Formula  Symmetry  Theory  Result
Cr₂Li₃Se₆Ti  C2/m, #12  DFT (r2SCAN)  local magnetic moment on Cr 2.98 Bohr magnetons; local magnetic moment on Ti 0.83 Bohr magnetons
WNi3  Pmmn  DFT (r2SCAN)  ε2^inter(0.5 eV) 26; ε2^inter(0.75 eV) 26; ε2^inter(1 eV) 36; ε2^inter(1.25 eV) 35; ε2^inter(1.5 eV) 39; ε2^inter(2 eV) 38